{"compound": "orthorhombic Cu3InO6", "space_group": "No. 65", "method": "DFT (HSE06)", "band gap of the HSE06 run from which G0W0 starts [eV]": 1.84}
{"compound": "monoclinic Y2MnMoO6", "space_group": "No. 14", "system": "start: HSE06", "method": "DFT (HSE06)", "band gap of the HSE06 run from which G0W0 starts [eV]": 1.54}